First-principles data

Cs4 I13 Os1 Pr6 (No. 12), (111) surface; r2SCAN+rVV10; surface energy 0.24 J/m²
orthorhombic PtSi (111) (Pnma); r²SCAN; work function Φ 5.14 eV [observed: PtSi (Pnma): work function = 5.4 eV (approximate mid-value of reported values)]